Simulation summary

Within HSE06, Rh2CuAl (space group Fm-3m) (remark: without LO-TO splitting) is found to have a highest optical phonon frequency at Γ of 301 cm-1.
KNa2Au3BiSb (space group R3m) was studied in LDA (remark: without LO-TO splitting), where its highest optical phonon frequency at Γ equals 198 cm-1.